Crystal, System, Method, Remark, Result
clean Ru(0001), "reaction AlMe3 → C3H8Al* + H* (by C-H scission; AlMe3 = trimethylaluminium) at a full inhibitor layer of bis(dimethylamino)dimethylsilane (bound by SiMe2(NMe2)2 → SiC6H17N2* + ½ H2; 1.9 per nm²), A = 1.57 nm² per cell", rev-vdW-DF2//r2SCAN+rVV10, "not checked against measurements; other bonds change too; the inhibitors move aside, over an unknown barrier", adsorbed-product state energy with respect to the isolated reactants -1.20 eV
clean (001) surface of C54-TiSi₂, "reaction Ru(tmm)(CO)3 → Ru(tmm)(CO)2* + CO* (with further changes of bonds; Ru(tmm)(CO)3 = tricarbonyl(trimethylenemethane)ruthenium), A = 1.57 nm² per cell", rev-vdW-DF2//r2SCAN+rVV10, not checked against measurements; other bonds change too; the slab has a lower form, "reaction energy from the separated reactants to the adsorbed products, with the surface annealed -3.62 eV"